First-principles data

NbSe₂ (P6₃/mmc), sheet, 1L nanosheet; DFT (LDA) (remark: doubtful: it includes the strain energy of another functional's geometry); E_form -0.83 eV per atom